First-principles data

* bare ruthenium (0001) vs. bare amorphous Al₂O₃, initial uptake of bis(cyclopentadienyl)ruthenium with no inhibitor, precursor gas at 10 Pa: transition-state theory on rev-vdW-DF2//r2SCAN+rVV10 (no better than guessing on published processes) (remark: this method missed its lab check on sticking probabilities; first steps on ideal surfaces, not a film's selectivity; one patch of a glass that a learned potential made; the limits are for a further step that takes 1 s or no time; this approach missed its lab check on selectivity; uptake on Ru(0001) may be too high; uptake on bare Al2O3 may be too low) lower limit of log10 of the uptake rate on ruthenium (0001) over that on bare Al₂O₃ at 150 °C 21.7, lower limit of log10 of the uptake rate on ruthenium (0001) over that on bare Al₂O₃ at 250 °C 18.2, lower limit of log10 of the uptake rate on ruthenium (0001) over that on bare Al₂O₃ at 350 °C 15.8, upper limit of the common logarithm of the uptake rate on Ru(0001) relative to bare Al₂O₃ at 150 °C 24.6, upper limit of the common logarithm of the uptake rate on Ru(0001) relative to bare Al₂O₃ at 250 °C 23.1, upper limit of the common logarithm of the uptake rate on Ru(0001) relative to bare Al₂O₃ at 350 °C 22.0